DFT results

Crystal & Space group & Functional & Remark & Result \\
\hline
MgCdSi$_2$As$_4$ & I-4 & hybrid DFT (HSE06) & - & lattice thermal conductivity along a at 300 K by the Boltzmann equation in HSE06 10.89 W/(m K); lattice thermal conductivity along b at 300 K by the Boltzmann equation in HSE06 10.89 W/(m K); lattice thermal conductivity along c at 300 K by the Boltzmann equation in HSE06 9.68 W/(m K); free path beyond which half of the heat is carried at 300 K by the Boltzmann equation in HSE06 278.0 nm; mean lattice thermal conductivity with one isotope of each element at 300 K by the Boltzmann equation in HSE06 10.67 W/(m K); share of the heat-carrying phonons' scattering that is by four-phonon collisions at 300 K by the Boltzmann equation in HSE06 11.0 % \\
MgZnSi2P4 & I-4 & hybrid DFT (HSE06) & - & lattice thermal conductivity along a at 300 K by the Boltzmann equation in HSE06 19.54 W/(m K); lattice thermal conductivity along b at 300 K by the Boltzmann equation in HSE06 19.54 W/(m K); lattice thermal conductivity along c at 300 K by the Boltzmann equation in HSE06 19.58 W/(m K); free path beyond which half of the heat is carried at 300 K by the Boltzmann equation in HSE06 330.1 nm; mean lattice thermal conductivity with one isotope of each element at 300 K by the Boltzmann equation in HSE06 20.19 W/(m K); share of the heat-carrying phonons' scattering that is by four-phonon collisions at 300 K by the Boltzmann equation in HSE06 5.6 % \\
CaMg$_2$N$_2$ & P-3m1 & hybrid DFT (HSE06) & - & lattice thermal conductivity along a at 300 K by the Boltzmann equation in HSE06 16.61 W/(m K); lattice thermal conductivity along b at 300 K by the Boltzmann equation in HSE06 16.61 W/(m K); lattice thermal conductivity along c at 300 K by the Boltzmann equation in HSE06 13.30 W/(m K); free path beyond which half of the heat is carried at 300 K by the Boltzmann equation in HSE06 26.2 nm; mean lattice thermal conductivity with one isotope of each element at 300 K by the Boltzmann equation in HSE06 15.95 W/(m K); share of the heat-carrying phonons' scattering that is by four-phonon collisions at 300 K by the Boltzmann equation in HSE06 6.4 % \\
Pr$_2$CuFeO$_6$ & P2$_1$/c & hybrid DFT (HSE06) & without scattering by spins & lattice thermal conductivity along a at 300 K by the Boltzmann equation in HSE06 6.12 W/(m K); lattice thermal conductivity along b at 300 K by the Boltzmann equation in HSE06 4.62 W/(m K); lattice thermal conductivity along c at 300 K by the Boltzmann equation in HSE06 6.16 W/(m K); mean lattice thermal conductivity with one isotope of each element at 300 K by the Boltzmann equation in HSE06 5.61 W/(m K); lattice thermal conductivity in its best direction at 300 K by the Boltzmann equation in HSE06 6.17 W/(m K) \\
Mg$_2$Al$_3$CrS$_8$ & R-3m & hybrid DFT (HSE06) & without scattering by spins & lattice thermal conductivity along a at 300 K by the Boltzmann equation in HSE06 12.13 W/(m K); lattice thermal conductivity along b at 300 K by the Boltzmann equation in HSE06 12.13 W/(m K); lattice thermal conductivity along c at 300 K by the Boltzmann equation in HSE06 14.41 W/(m K); mean lattice thermal conductivity with one isotope of each element at 300 K by the Boltzmann equation in HSE06 13.02 W/(m K); lattice thermal conductivity in its best direction at 300 K by the Boltzmann equation in HSE06 14.41 W/(m K) \\
La$_4$MgMo$_2$O$_{12}$ & P-1 & hybrid DFT (HSE06) & without scattering by spins & lattice thermal conductivity along a at 300 K by the Boltzmann equation in HSE06 2.32 W/(m K); lattice thermal conductivity along b at 300 K by the Boltzmann equation in HSE06 1.88 W/(m K); lattice thermal conductivity along c at 300 K by the Boltzmann equation in HSE06 2.30 W/(m K); mean lattice thermal conductivity with one isotope of each element at 300 K by the Boltzmann equation in HSE06 2.17 W/(m K); lattice thermal conductivity in its best direction at 300 K by the Boltzmann equation in HSE06 2.36 W/(m K) \\
YBO$_3$ & Cmcm & hybrid DFT (HSE06) & - & lattice thermal conductivity along a at 300 K by the Boltzmann equation in HSE06 5.91 W/(m K); lattice thermal conductivity along b at 300 K by the Boltzmann equation in HSE06 6.62 W/(m K); lattice thermal conductivity along c at 300 K by the Boltzmann equation in HSE06 9.23 W/(m K); free path beyond which half of the heat is carried at 300 K by the Boltzmann equation in HSE06 56.9 nm; mean lattice thermal conductivity with one isotope of each element at 300 K by the Boltzmann equation in HSE06 7.28 W/(m K); share of the heat-carrying phonons' scattering that is by four-phonon collisions at 300 K by the Boltzmann equation in HSE06 4.5 % \\
ZnAlSbTe & R3m & hybrid DFT (HSE06) & - & lattice thermal conductivity along a at 300 K by the Boltzmann equation in HSE06 16.06 W/(m K); lattice thermal conductivity along b at 300 K by the Boltzmann equation in HSE06 16.06 W/(m K); lattice thermal conductivity along c at 300 K by the Boltzmann equation in HSE06 14.30 W/(m K); free path beyond which half of the heat is carried at 300 K by the Boltzmann equation in HSE06 93.9 nm; mean lattice thermal conductivity with one isotope of each element at 300 K by the Boltzmann equation in HSE06 16.09 W/(m K); share of the heat-carrying phonons' scattering that is by four-phonon collisions at 300 K by the Boltzmann equation in HSE06 14.6 % \\